Computed values

## WF6 adsorbed on amorphous SiO2 with 4.1 OH per nm², coverage 0.69 per nm², intact
CCSD(T)-corrected RPA+rSE//r2SCAN+rVV10 results
remark: not checked against measurements; one small patch, and a learned potential made the glass; the surface is metastable, as it has a lower form; at best metastable, as a reacted form is lower in r2SCAN+rVV10
adsorption energy (negative if bound): -0.49 eV